{"formula": "ordered Pd₃In₀.₅Ga₀.₅", "sg": "P4/mmm", "xc": "r²SCAN", "bare conduction-electron plasma energy Ep [eV]": 4.89, "plasmonic quality factor −ε1/ε2 at 633 nm": 0.26, "absorptance averaged over the solar spectrum in the opaque limit [%]": 37, "visible transmittance T_vis at a film thickness of 10 nm [%]": 17, "hyperbolic bandwidth [eV]": 0.00, "interband ε2 averaged over 800–2500 nm": 28}